Computed values

At the WC level, monoclinic AuW2 in C2/m shows a N(E) within ~0.2 eV of E_F of 0.703 states/eV per atom.

According to r²SCAN, orthorhombic Al2Cr3C2 in Cmmm (remark: not the ground state) has a N(E) within ~0.2 eV of E_F of 0.508 states/eV per atom, a DOS spin polarization near E_F of 4.38 % and a maximum spin magnetic moment on a single atom of 2.640 μB.